Simulation summary

Compound; Symmetry; Method; Formation energy per atom [eV/atom]
AuHf2Si2; P4/mbm, #127; r2SCAN; -0.7